Calculated properties

* hydroxylated monoclinic HfO2(-111), with 2.3 terminal OH and 2.3 bridging OH per nm², reaction O-H* + GeF4 → O-GeF3* + HF (first ligand exchange), periodic cell with a 1.31 nm² cross section: RPBE//r2SCAN+rVV10 (remark: r2SCAN+rVV10 missed its lab check on barriers; other bonds change too) activation energy Ea measured from the adsorbed state 0.74 eV, overall ΔE‡ including the desorption step (greatest rise from any state to any that follows it) 0.74 eV
* α-cristobalite SiO2(101) at a hydroxyl coverage of 4.9 nm⁻² (one OH per silanol Si), reaction O-Ta(NMe2)4* + H2O + H2O → O-Ta(NMe2)3(OH)* + HNMe2 + H2O (co-reactant's ligand exchange; following O-H* + Ta(NMe2)5 → O-Ta(NMe2)4* + HNMe2; the grafted Ta is bonded to one O of the surface), periodic cell with a 1.63 nm² cross section: RPBE//r2SCAN+rVV10 (remark: r2SCAN+rVV10 missed its lab check on barriers; a barrierless path may exist) activation energy Ea measured from the adsorbed state 0.83 eV, saddle-point energy relative to the reactant asymptote 0.24 eV, activation barrier for the reverse reaction, starting from the adsorbed products 0.81 eV, overall ΔE‡ including the desorption step (greatest rise from any state to any that follows it) 0.83 eV
* Si(100)-(2×1), with one H on each dimer atom, reaction Si-H* + SiH2(NEt2)2 → Si-NEt2* + SiH3(NEt2) (ligand's swap with surface hydrogen), 1.18 nm² cell: r2SCAN+rVV10 (remark: not checked against measurements; a higher saddle may lie on the way; a lower path may exist; crowded by its periodic images) activation energy Ea measured from the adsorbed state 1.25 eV, saddle-point energy relative to the reactant asymptote 0.61 eV, activation barrier for the reverse reaction, starting from the adsorbed products 0.99 eV, overall ΔE‡ including the desorption step (greatest rise from any state to any that follows it) 1.25 eV
* NH2/NH-terminated β-Si3N4(0001) (6.0 and 6.0 nm⁻², respectively), reaction N-Ta(NH2)(NMe2)3* + NH3 → N-Ta(NH2)2(NMe2)2* + HNMe2 (co-reactant's ligand exchange; following N-H* + Ta(NMe2)5 → N-Ta(NMe2)4* + HNMe2 and then N-Ta(NMe2)4* + NH3 → N-Ta(NH2)(NMe2)3* + HNMe2; the grafted Ta is bonded to one NH of the surface), periodic cell with a 1.50 nm² cross section: RPBE//r2SCAN+rVV10 (remark: r2SCAN+rVV10 missed its lab check on barriers) activation energy Ea measured from the adsorbed state 1.00 eV, saddle-point energy relative to the reactant asymptote 1.18 eV, activation barrier for the reverse reaction, starting from the adsorbed products 0.32 eV, overall ΔE‡ including the desorption step (greatest rise from any state to any that follows it) 1.18 eV
* fluorinated (111) facet of bixbyite In2O3 carrying 3.4 F per square nanometre, ligand transfer F* + HBr → Br* + HF, which hands Br to a top In atom (originally bonded to 3 O and 3 F), lateral cell area of 1.78 nm²: RPBE//r2SCAN+rVV10 (remark: r2SCAN+rVV10 missed its lab check on barriers; a barrierless path may exist; the reagent may bind far more strongly at the surface's O) Ea from the adsorbed state 0.56 eV
* bare anatase TiO2(101), reaction SiH(NMe2)3 → SiH(NMe2)2* + NMe2* (dissociative adsorption), 1.16 nm² cell: r2SCAN+rVV10 (remark: this method missed its lab check on barriers) activation energy Ea measured from the adsorbed state 0.71 eV, saddle-point energy relative to the reactant asymptote -0.76 eV, Ea,rev 0.77 eV, overall ΔE‡ (greatest rise from any state to any that follows it) 0.71 eV
* Cl-covered Ge(111), reaction P(SiH3)3(g) + Cl* → P(SiH3)2* + SiH3Cl(g) (exchange with a surface group; the two bonds swap partners) at a surface Ge atom, 1.25 nm² cell: r2SCAN+rVV10 (remark: not checked against measurements; a higher saddle may lie on the way; the saddle covers only part of the step) Ea from the adsorbed state 1.89 eV, ΔETS with reactants at infinite separation as reference 1.58 eV, Ea,rev (from adsorbed products) 1.79 eV, Ea,overall incl. desorption (largest energy increase from any state to a later one) 1.89 eV
* fluorinated monoclinic ZrO2(-111), with 18.0 F per nm², ligand transfer F* + SnCl4 → Cl* + SnFCl3, which hands Cl to a top Zr atom (originally bonded to 5 F and 3 O), 1.33 nm² cell: rev-vdW-DF2//r2SCAN+rVV10 (remark: r2SCAN+rVV10 missed its lab check on barriers; a higher saddle may lie on the way; the saddle may be that of another motion; the starting site has a lower form; the surface is metastable, as it has a lower form) Ea from the adsorbed state 0.79 eV, saddle-point energy relative to the separated reactants 0.39 eV, reverse activation barrier relative to the adsorbed products 0.05 eV
* non-crystalline Al2O3 bearing 7.2 fluorine atoms per nm², etch step HF(g) → F (on 1 Al) + H (on 1 O), with the surface's O-Al and O-Al parted (HF splitting its H-F bond, starting over Al and O), periodic slab with a lateral area of 1.11 nm²: rev-vdW-DF2//r2SCAN+rVV10 (remark: not checked against measurements; one patch of a glass that a learned potential made; the surface is metastable, as it has a lower form) Ea (from the adsorbed state) 0.42 eV, saddle-point energy relative to the separated-reactant asymptote -0.50 eV, Ea,rev 0.85 eV
* otherwise clean GaP(110), reaction H2(g) + CH3* → H* + CH4(g) (exchange with a surface group; the molecule's H atom bonds to the surface group's C atom, and the rest of the molecule stays on the surface) at a surface Ga atom, with H bound to one P next to the site, in a cell of 1.25 nm²: rev-vdW-DF2//r2SCAN+rVV10 (remark: not checked against measurements; a state may be no true minimum) activation energy Ea measured from the adsorbed state 1.30 eV, overall ΔE‡ including the desorption step (greatest rise from any state to any that follows it) 1.30 eV
* hydroxyl-covered β-Ga2O3(010) surface bearing 5.8 terminal and 5.8 bridging OH groups nm⁻², reaction O-Sn(iPr)(NMe2)2* + H2O → O-Sn(iPr)(NMe2)(OH)* + HNMe2 (co-reactant's ligand exchange; following O-H* + Sn(iPr)(NMe2)3 → O-Sn(iPr)(NMe2)2* + HNMe2; the grafted Sn is bonded to one O and two OH of the surface), 1.37 nm² slab cell: HSE06-D3(BJ)//r2SCAN+rVV10 (remark: r2SCAN+rVV10 missed its lab check on barriers; a barrierless path may exist; a higher saddle may lie on the way; the barrier may be largely the molecule's release from another site; the reference surface relaxed to a lower form) Ea from the adsorbed state 0.91 eV, ΔETS with reactants at infinite separation as reference -0.03 eV, Ea,rev (from adsorbed products) 0.39 eV
* clean AlN(0001)-2×2 with Al adatoms, reaction N2H4(g) → NH2* + NH2* (dissociative adsorption; NH2 goes to the Al adatom and NH2 to the Al rest atom) at an adatom and the nearest rest atom (bare Al and bare Al), 1.00 nm² cell: rev-vdW-DF2//r2SCAN+rVV10 (remark: r2SCAN+rVV10 missed its lab check on barriers; an electron probably moves on adsorption; the surface has already gained unpaired spins) Ea from the adsorbed state 0.54 eV
* H-covered Si0.5Ge0.5(100) surface (2×1, 1 H on each dimer atom), etch step (*Ge)2(*SiH)Ge• + CH3F(g) → (*Ge)2(*SiH)GeF + CH3(g) (the dangling bond taking F from CH3F), periodic slab with a lateral area of 1.22 nm²: HSE06-D3(BJ)//r2SCAN+rVV10 with a CCSD(T) cluster correction (remark: this method missed its lab check on barriers; one random arrangement of the alloy; semilocal DFT tends to lower or remove radicals' barriers) Ea (from the adsorbed state) 1.46 eV, saddle-point energy relative to the separated-reactant asymptote 1.26 eV, Ea,rev (from adsorbed products) 1.38 eV, effective activation energy Ea,eff (largest rise from any state to any subsequent state, desorption included) 1.46 eV
* LaF3(0001), ligand transfer F* + SiFCl3 → Cl* + SiF2Cl2, which hands Cl to a top La atom (originally bonded to 9 F), 1.33 nm² cell: ωB97M-V//r2SCAN+rVV10 (remark: r2SCAN+rVV10 missed its lab check on barriers; a lower path may exist; other bonds change too) Ea from the adsorbed state 0.43 eV, saddle-point energy relative to the separated reactants -0.38 eV, reverse activation barrier relative to the adsorbed products 0.84 eV
* GaN(0001), with three Cl for every four top Ga atoms, etch step *GaCl + *N + HF(g) + H2O(g) → *GaCl-F + *N-H + H2O(g), where F is shared with Ga and Ga (HF splitting its H-F bond over GaCl and N, with H2O as the proton's relay), at a site where one N atom starts bonded to Ga at 1.93, Ga at 1.94, Ga at 1.95, Ga at 1.98 Å, 1.05 nm² cell: HSE06-D3(BJ)//r2SCAN+rVV10 (remark: not checked against measurements; a higher saddle may lie on the way; other bonds change too; the polar slab has an unscreened field; the saddle covers only a later part of the step) Ea from the adsorbed state 1.90 eV, saddle-point energy relative to the separated reactants 0.67 eV, Ea,overall (largest rise from any state to a later one, incl. desorption) 1.95 eV
* amorphous Si2N2O surface with 1.7 NH2/nm², 3.4 OH/nm² and 3.4 NH/nm², etch step (*N)(*O)2Si(NH2) + HF(g) + H2O(g) → (*O)2SiF(NH2) + *NH + H2O(g) (HF breaking the Si-N back bond, with H2O as the proton's relay), Si site with initial bond lengths Si-O 1.63, 1.64 Å and Si-N 1.71, 1.72 Å, breaking the 1.72 Å bond, 1.18 nm² cell: RPBE//r2SCAN+rVV10 (remark: r2SCAN+rVV10 missed its lab check on barriers; a higher saddle may lie on the way; its edge-sharing tetrahedra may be unusually reactive; one patch of a glass that a learned potential made; one site of one small amorphous model; the surface is metastable, as it has a lower form) Ea (from the adsorbed state) 1.45 eV, saddle-point energy relative to the separated-reactant asymptote 0.55 eV, reverse barrier from an intermediate 1.04 eV
* silicon (amorphous, hydrogenated, 10 at.% H, cell formula H12Si108), reaction Si-H + NH3 → Si-NH2 + H2 of one molecule with one Si-H bond, averaged over 3 representative bonds: PBE0-D3(BJ) on r2SCAN+rVV10 geometries (remark: barely checked against measurements; a learned potential made the glass; probably about 0.2 eV too low, to judge by coupled cluster on molecules; counts from a state in which the molecule or bond has already parted; at some sites the molecule is no longer intact at the start; at some sites it includes the molecule's move from another atom, where it may react more easily) transition-state energy above the molecule's lowest state beside the bond 0.85 eV
* bare wurtzite ZnO(10-10), ligand transfer O* + SOF2 → O-SOF* + F*, which hands F to a top Zn atom (originally bonded to 3 O), 1.34 nm² cell: HSE06-D3(BJ)//r2SCAN+rVV10 (remark: not checked against measurements) Ea from the adsorbed state 0.56 eV, saddle-point energy relative to the separated reactants -0.35 eV, reverse reaction barrier 1.83 eV
* otherwise clean InN(10-10) surface, reaction C2H5* + H* → C2H6(g) (recombinative desorption) at two top atoms that face each other across a trough (In-C2H5 and N-H), 1.61 nm² slab cell: HSE06-D3(BJ)//r2SCAN+rVV10 (remark: r2SCAN+rVV10 missed its lab check on barriers) activation barrier relative to the start of the reaction pathway 1.69 eV, Ea,rev (from adsorbed products) 0.77 eV
* clean Si0.75Ge0.25(001)-(2×1) at the in-plane lattice constant of Si (−1.0% strain), reaction Bi (adatom) + Si (top layer) → Bi (top layer) + Si (adatom) (an adatom's exchange into the top layer), 2.36 nm² slab cell: r2SCAN+rVV10 (remark: not checked against measurements; one random arrangement of the alloy) energy barrier 1.32 eV, Ea,rev 1.39 eV
* hydroxylated rutile SnO2(110), with 4.7 terminal OH and 4.7 bridging OH per nm², etch step *Sn + *OH + HF(g) + HF(g) → *Sn-F + HF(g) + H2O(g) (HF turning OH into H2O, with a second HF as the proton's relay), periodic slab with a lateral area of 1.29 nm²: r2SCAN+rVV10 (remark: not checked against measurements; sensitive to the slab's thickness) Ea (from the adsorbed state) 0.77 eV, saddle-point energy relative to the separated-reactant asymptote -0.51 eV, Ea,rev (from adsorbed products) 0.99 eV, effective activation energy Ea,eff (largest rise from any state to any subsequent state, desorption included) 1.29 eV
* bare InAs(110), etch step *AsH + HF(g) → F (on 1 In) + *AsH-H (HF splitting its H-F bond; once the site has reacted with 1 HF), 1.57 nm² cell: RPBE//r2SCAN+rVV10 (remark: not checked against measurements; a higher saddle may lie on the way; the saddle covers only a later part of the step) Ea (from the adsorbed state) 1.15 eV, saddle-point energy relative to the separated-reactant asymptote 0.49 eV
* otherwise H-covered 3C-SiC(001)-2×1, reaction F* + H* → HF(g) (recombinative desorption) at the two atoms of one dimer (Si-F and Si-H), 1.52 nm² cell: r2SCAN+rVV10 (remark: this method missed its lab check on barriers; no saddle was found) energy barrier 4.41 eV
* hydroxylated hexagonal La2O3(0001), with 10.0 OH per nm², reaction O-H* + O-AlMe(OiPr)* → (O)2Al(OiPr)* + CH4 (later ligand exchange; following O-H* + AlMe2(OiPr) → O-AlMe(OiPr)* + CH4; the grafted Al is bonded to one O and one OH of the surface), 1.20 nm² cell: ωB97M-V//r2SCAN+rVV10 (remark: r2SCAN+rVV10 missed its lab check on barriers; may be largely strain) energy barrier 1.73 eV, Ea,rev (from adsorbed products) 1.78 eV
* β2(2×4) reconstruction of otherwise bare GaAs(001), reaction AsH3(g) + CH3* → AsH2* + CH4(g) (exchange with a surface group; the molecule's H atom bonds to the surface group's C atom, and the rest of the molecule stays on the surface) at a surface Ga atom at the trench's edge, H* on an As next to the site, 2.55 nm² cell: ωB97M-V//r2SCAN+rVV10 (remark: not checked against measurements) Ea from the adsorbed state 1.45 eV, ΔETS with reactants at infinite separation as reference 0.78 eV, Ea,overall incl. desorption (largest energy increase from any state to a later one) 1.45 eV